Computed values

r2SCAN meta-GGA predicts that La2MgGa6 (space group P-3m1) has an interband ε2 (3 eV) of 18 and an interband ε2 (5 eV) of 6.4.
r2SCAN meta-GGA predicts that Co2MoGa (space group Fm-3m) has an interband ε2 (3 eV) of 29 and an interband ε2 (5 eV) of 8.7.
r2SCAN meta-GGA gives NiSi2 (space group Cmce) an interband ε2 (0.5 eV) of 55, an interband ε2 (0.75 eV) of 35, an interband ε2 (1 eV) of 33, an interband ε2 (1.25 eV) of 26, an interband ε2 (1.5 eV) of 19 and an interband ε2 (2 eV) of 17.
r2SCAN meta-GGA gives NiRhB (space group F-43m) an interband ε2 (0.5 eV) of 28, an interband ε2 (0.75 eV) of 22, an interband ε2 (1 eV) of 19, an interband ε2 (1.25 eV) of 22, an interband ε2 (1.5 eV) of 22 and an interband ε2 (2 eV) of 16.
r2SCAN meta-GGA gives PtZn5 (space group P-62m) an interband ε2 (3 eV) of 18 and an interband ε2 (5 eV) of 5.3.
r2SCAN meta-GGA predicts that CaNi2B (space group P6222) has an interband ε2 (3 eV) of 9.0 and an interband ε2 (5 eV) of 5.3.
r2SCAN meta-GGA gives ScCo3Si2 (space group P6/mmm) an interband ε2 (0.5 eV) of 84, an interband ε2 (0.75 eV) of 35, an interband ε2 (1 eV) of 28, an interband ε2 (1.25 eV) of 21, an interband ε2 (1.5 eV) of 24 and an interband ε2 (2 eV) of 12.
r2SCAN meta-GGA gives Ca2PdCu4As3 (space group P-4m2) an interband ε2 (3 eV) of 11 and an interband ε2 (5 eV) of 7.1.
r2SCAN meta-GGA gives Fe2RhPd (space group P4/mmm) an interband ε2 (3 eV) of 17 and an interband ε2 (5 eV) of 6.3.
r2SCAN meta-GGA gives Mo3PtCuN (space group P213) an interband ε2 (3 eV) of 22 and an interband ε2 (5 eV) of 11.
r2SCAN meta-GGA predicts that VCo2Rh (space group P4/mmm) has an interband ε2 (3 eV) of 22 and an interband ε2 (5 eV) of 7.8.
r2SCAN meta-GGA gives Mg3Ru2PdSn3 (space group P-62m) an interband ε2 (3 eV) of 14 and an interband ε2 (5 eV) of 11.